crystal; space group; case; functional; work function [eV]
cubic cadmium(II) oxide (CdO); No. 225; (110) facet, slab thickness = 6.7 Å; PBEsol; 5.06
(110) CsCl-type CoTi surface; -; slab thickness = 8.4 Å; PBE; 4.08